{"formula": "LaRhGe (001)", "sg": "C2/m", "case": "5.2 Å film", "xc": "HSE06", "workfunction [eV]": 2.32}